Computed values

| formula | case | method | remark | E_segr relative to Ti in the middle of the slab (negative means segregation is preferred) [eV per Ti] |
|---|---|---|---|---|
| a free-standing (101) film of 6 cation layers cut from tetragonal (P42/nmc) Hf0.5Zr0.5O2 | indexed on a 3.6 × 3.6 × 5.2 Å cell, Hf and Zr in alternate planes, bare, doped with 1 Ti for Hf per 45 Å² cell, dopants in the second cation layer | one-shot HSE06 on r²SCAN+rVV10 orbitals and geometries | the same calculation in r2SCAN+rVV10 missed its lab check | -0.133 |